[HISS + one-dimensional multiphonon theory with HSE06 coupling] GaInO₄Zn in P2/m, H at an interstitial site neighboring interstitial O, no cation disorder, net spin moment per supercell 1 μB in charge state 0 and 0 μB in charge state -1 (remark: one charge is never the lowest (negative U); the carrier changes its orbital on the way; one vibration describes it poorly; from an extrapolated curve; near or past the s-wave limit, so it only shows fast capture; such values missed their lab check badly, and real capture can be far faster): direct multiphonon capture cross-section at 300 K (hole capture at charge -1) = 8.9e-13 cm²
[transition-state theory on r²SCAN+rVV10] Si₃₆O₇₅H₆ model of amorphous SiO₂ with a 1:6 OH-to-Si ratio, reaction Si-O + HF → Si-F + H-O of one molecule with one Si-O bond, attack on the Si of an SiO4 unit at one 1.64 Å bond chosen for a low saddle point, leaving O shared by 2 Si with a bridging angle of 120° (remark: not checked against measurements; the glass is a bond-switching model; no tunnelling or back reaction): log10 of the prefactor in s⁻¹ (including the zero-point term, 25 °C) = 13.3, log10 of the rate constant in s⁻¹ (once the molecule is beside the bond, 400 °C) = 5.0, log10 of the prefactor in s⁻¹ (including the zero-point term, 400 °C) = 12.7, log10 of the rate constant in s⁻¹ (once the molecule is beside the bond, 900 °C) = 8.1, log10 of the prefactor in s⁻¹ (including the zero-point term, 900 °C) = 12.5
[r²SCAN-D4/SMD//B3LYP-D4] the aqueous cleavage of the Si-O bond of Si(OSiH3)2(OH)-OSiH3 (a cluster model of SiO2) by water (helped by HF), 3 further explicit waters, etchant at 1 mol/L, associative path (remark: this method missed its lab check): Gibbs energy barrier at 25 °C (largest rise from the reactants or any minimum reached first) = 75.7 kJ/mol, log10 of the Eyring rate per bond in s⁻¹ (25 °C, 1 mol/L of etchant) = -0.5
[PBEsol on HSE06 geometries] Si-I, substitutional Mg, charge +1, spin 3/2, about Td symmetry, nucleus: Si with 3 Si at 2.33 Å and 1 Mg at 2.59 Å, 2.59 Å from the atom with the most spin, mean of 4 alike (remark: a mean over unlike nuclei or directions): net spin on the atom (in its Voronoi cell) = 0.230 electrons
[HSE06 ΔSCF on r²SCAN geometries] HfSiO4 in I41/amd, N on O's site, charge -1, atom: Hf with 1 N at 2.02 Å and 7 O at 2.13 to 2.33 Å, 2.0 Å from the defect (remark: such values missed their lab check, which had only other elements; the frozen core may make Hf's shifts 10 to 20% too large): core-level Hf 4f binding-energy shift (relative to the perfect crystal) = -1.11 eV
[r²SCAN+rVV10//rev-vdW-DF2] c-C(CH₂CH₃)CH(O)CHCHCHCH/Ru(101̄1) (remark: the same calculation in rev-vdW-DF2 missed its lab check): formation energy (against CH4(g), H2O(g) and H2(g)) = 5.88 eV
[r²SCAN] BN in F4̄3m, Ni at an interstitial site, neutral charge state: distance from Ni to N (the nearest N) = 1.70 Å, distance from Ni to N (the 2nd nearest N) = 1.78 Å, distance from Ni to B (the 2 nearest B) = 1.81 Å, distance from Ni to N (the 3rd nearest N) = 1.81 Å, distance from Ni to N (the 4th nearest N) = 1.96 Å, distance from Ni to B (the 3rd nearest B) = 1.96 Å
[r²SCAN+rVV10] polar orthorhombic (Pca21) HfO2 with Be on 3.12% of the cation sites and compensating vacancies on 1.56% of the O sites, stress-free, one quasi-random Hf31BeO63 cell: mean Born effective charge of Be = 1.98 e, mean Born effective charge of Hf = 5.19 e, mean Born effective charge of O = -2.58 e
[PBEsol] β-phase Si₃N₄ (0001) surface with areal densities of 6.0 NH₂/nm² and 6.0 NH/nm², band of the rock of CH3 bonded to N (the 2nd highest in wavenumber of 4 such; one mode per cell) at the reacting site after the step N-H* + SiMe2(NMe2)2 → N-SiMe2(NMe2)* + HNMe2, computational cell 1.5 nm² in area (remark: not checked against measurements; the product may have lower forms): infrared intensity (per cell, field normal to the surface) = 0.9 km/mol
[HSE06-D3(BJ)//r²SCAN+rVV10] amorphous SiO₂ after drying, with exposed, strained Si and a free OH coverage of 1.4 per nm², full inhibitor layer of aniline (bound by aniline → C6H6N* + H*, opening a bond of the surface), in-plane cell area 1.45 nm², areal density of 1.4 molecules/nm² (remark: r2SCAN+rVV10 missed its lab check on layers' densities and losses; one more molecule would fit; one patch of a glass that a learned potential made; sensitive to the site; the layer with a gap isn't in its best packing; the slab has a lower form): reaction energy of putting back the most weakly held molecule = -3.19 eV
[PBEsol ΔSCF on HSE06 geometries] SiO₂/Si(111) interface, Si atom (bonded to 4 Si at 2.36 to 2.43 Å; 2.6 Å from the defect's centre; 1.5 Å into the Si from the interface) at interstitial H (charge -1; 0.5 Å into the amorphous SiO2 from the interface) in a stack (remark: atoms' shifts narrowly missed their lab check; one small model of the interface; the frozen core made Si's shifts 12% too large in test molecules): core-level Si 2p binding-energy shift (relative to the mean line inside the Si without the defect) = -0.88 eV, initial-state part of the Si 2p shift (relative to the mean line inside the Si without the defect) = -0.92 eV, final-state (screening) part of the Si 2p shift (relative to the mean line inside the Si without the defect) = 0.04 eV
[r²SCAN+rVV10] initially bare α-Al2O3(0001), after adsorbing 7.3 HBr per nm², removal of one surface atom as H2O(g), 1.37 nm² cell (remark: not checked against measurements; a rebuilt layer, which a real surface needn't reach; an upper bound): removal energy (at the easiest site found, with any ligands taken from the surface) = 2.21 eV